With DFT-HSE06, we obtain for MnP-type FeAs (Pnma) (remark: not the ground state) a net magnetic moment of 0.97 μB per atom.
With DFT-PBEsol, we obtain for the (11-20) facet of FeMnNi2 (R3m) (6.1 Å thick layer) (remark: doubtful) a net magnetic moment of 0.81 μB per atom.
Calculations on the (10-11) facet of Al4Co3 (R-3m) (3.4 Å thick layer) with DFT-r2SCAN yield a net magnetic moment of 0.40 μB per atom.
With DFT-HSE06, we obtain for the (100) facet of tricobalt boride (Pnma) (12.7 Å thick layer) (remark: doubtful: the cells may be in different spin or electronic states, so their differences needn't come from the stated change) a net magnetic moment of 1.29 μB per atom.